compound; symmetry; functional; result
HgGaTeCl; P3m1; r2SCAN + spin-orbit coupling; "valence spin splitting 2 meV; conduction spin splitting 75 meV"
MgSb2O4; P42/mbc; r2SCAN + spin-orbit coupling; "valence spin splitting 0.00 meV; valence spin splitting coefficient α 0.00 eV Å; conduction spin splitting 0.00 meV; conduction spin splitting coefficient α 0.00 eV Å"
Li6OF4; Cmcm; r2SCAN + spin-orbit coupling; "valence spin splitting 0.00 meV; valence spin splitting coefficient α 0.00 eV Å; conduction spin splitting 0.00 meV; conduction spin splitting coefficient α 0.00 eV Å"
K2ScSbTe4; P2/m; r2SCAN + spin-orbit coupling; "valence spin splitting 0.00 meV; valence spin splitting coefficient α 0.00 eV Å; conduction spin splitting 0.00 meV; conduction spin splitting coefficient α 0.00 eV Å"
C6H12BO4N2Br; P1; r2SCAN + spin-orbit coupling; "valence spin splitting 95 meV; conduction spin splitting 0.00 meV"
C12H13NO3; P21; r2SCAN + spin-orbit coupling; "valence spin splitting 0.00 meV; conduction spin splitting 0.00 meV"
C27H28AsI2PPd; P1; r2SCAN + spin-orbit coupling; "valence spin splitting 19 meV; conduction spin splitting 13 meV"
Ag3PaF8; I4/mmm; r2SCAN + spin-orbit coupling; "valence spin splitting 0.00 meV; valence spin splitting coefficient α 0.00 eV Å; conduction spin splitting 0.00 meV; conduction spin splitting coefficient α 0.00 eV Å"
CsTl2AsO4; Imm2; r2SCAN + spin-orbit coupling; "valence spin splitting 14 meV; conduction spin splitting 11 meV; conduction spin splitting coefficient α 0.36 eV Å"
K2CuAuCl6; I4/mmm; r2SCAN + spin-orbit coupling; "valence spin splitting 0.00 meV; valence spin splitting coefficient α 0.00 eV Å; conduction spin splitting 0.00 meV; conduction spin splitting coefficient α 0.00 eV Å"
C7H9LiO9S; P-1; r2SCAN + spin-orbit coupling; "valence spin splitting 0.00 meV; valence spin splitting coefficient α 0.00 eV Å; conduction spin splitting 0.00 meV; conduction spin splitting coefficient α 0.00 eV Å"
Hg2GeSiP4; I-4; r2SCAN + spin-orbit coupling; "valence spin splitting 2 meV; valence spin splitting coefficient α 0.11 eV Å; conduction spin splitting 0.00 meV; conduction spin splitting coefficient α 0.14 eV Å"
Pb2OBrF; Cmme; r2SCAN + spin-orbit coupling; "valence spin splitting 0.00 meV; valence spin splitting coefficient α 0.00 eV Å; conduction spin splitting 0.00 meV; conduction spin splitting coefficient α 0.00 eV Å"
Na(H2)(SH); Pmc21; r2SCAN + spin-orbit coupling; "valence spin splitting 0.00 meV; conduction spin splitting 0.00 meV"
Cs2ZrBr5Cl; I4mm; r2SCAN + spin-orbit coupling; "valence spin splitting 0.00 meV; valence spin splitting coefficient α 0.06 eV Å; conduction spin splitting 0.00 meV"
CsHgBr3; C2/c; r2SCAN + spin-orbit coupling; "valence spin splitting 0.00 meV; valence spin splitting coefficient α 0.00 eV Å; conduction spin splitting 0.00 meV; conduction spin splitting coefficient α 0.00 eV Å"
YAlSe3; Pm; r2SCAN + spin-orbit coupling; "valence spin splitting 40 meV; conduction spin splitting 0.00 meV; conduction spin splitting coefficient α 0.06 eV Å"
Sr5Al2F16; Ccce; r2SCAN + spin-orbit coupling; "valence spin splitting 0.00 meV; valence spin splitting coefficient α 0.00 eV Å; conduction spin splitting 0.00 meV; conduction spin splitting coefficient α 0.00 eV Å"
Cs2KSb2Cl9; P-3m1; r2SCAN + spin-orbit coupling; "valence spin splitting 0.00 meV; valence spin splitting coefficient α 0.00 eV Å; conduction spin splitting 0.00 meV; conduction spin splitting coefficient α 0.00 eV Å"
C2H6NaO3PSe; P21/c; r2SCAN + spin-orbit coupling; "valence spin splitting 0.00 meV; valence spin splitting coefficient α 0.00 eV Å; conduction spin splitting 0.00 meV; conduction spin splitting coefficient α 0.00 eV Å"
Ca4ZrTi3Si4O20; P-1; r2SCAN + spin-orbit coupling; "valence spin splitting 0.00 meV; valence spin splitting coefficient α 0.00 eV Å; conduction spin splitting 0.00 meV; conduction spin splitting coefficient α 0.00 eV Å"
AcNpO5; Immm; r2SCAN + spin-orbit coupling; "valence spin splitting 0.00 meV; valence spin splitting coefficient α 0.00 eV Å; conduction spin splitting 0.00 meV; conduction spin splitting coefficient α 0.00 eV Å"
BiSe2; P1; r2SCAN + spin-orbit coupling; "valence spin splitting 83 meV; conduction spin splitting 650 meV"
Na5HF4; R-3m; r2SCAN + spin-orbit coupling; "valence spin splitting 0.00 meV; valence spin splitting coefficient α 0.00 eV Å; conduction spin splitting 0.00 meV; conduction spin splitting coefficient α 0.00 eV Å"
NaGaF4; Pbcn; r2SCAN + spin-orbit coupling; "valence spin splitting 0.00 meV; valence spin splitting coefficient α 0.00 eV Å; conduction spin splitting 0.00 meV; conduction spin splitting coefficient α 0.00 eV Å"
C10H24BrN2NaO5; C2; r2SCAN + spin-orbit coupling; "valence spin splitting 7 meV; conduction spin splitting 0.00 meV"
BaAg2Hg2O4; P4/nbm; r2SCAN + spin-orbit coupling; "valence spin splitting 0.00 meV; valence spin splitting coefficient α 0.00 eV Å; conduction spin splitting 0.00 meV; conduction spin splitting coefficient α 0.00 eV Å"
Sr2SnS4; P21/m; r2SCAN + spin-orbit coupling; "valence spin splitting 0.00 meV; valence spin splitting coefficient α 0.00 eV Å; conduction spin splitting 0.00 meV; conduction spin splitting coefficient α 0.00 eV Å"
K2PdP2S6; Pnma; r2SCAN + spin-orbit coupling; "valence spin splitting 0.00 meV; valence spin splitting coefficient α 0.00 eV Å; conduction spin splitting 0.00 meV; conduction spin splitting coefficient α 0.00 eV Å"
CsKThBr6; P-31c; r2SCAN + spin-orbit coupling; "valence spin splitting 0.00 meV; valence spin splitting coefficient α 0.00 eV Å; conduction spin splitting 0.00 meV; conduction spin splitting coefficient α 0.00 eV Å"
CsIrO4; C2/c; r2SCAN + spin-orbit coupling; "valence spin splitting 0.00 meV; valence spin splitting coefficient α 0.00 eV Å; conduction spin splitting 0.00 meV; conduction spin splitting coefficient α 0.00 eV Å"
Sr(N3)Cl; P21/m; r2SCAN + spin-orbit coupling; "valence spin splitting 0.00 meV; valence spin splitting coefficient α 0.00 eV Å; conduction spin splitting 0.00 meV; conduction spin splitting coefficient α 0.00 eV Å"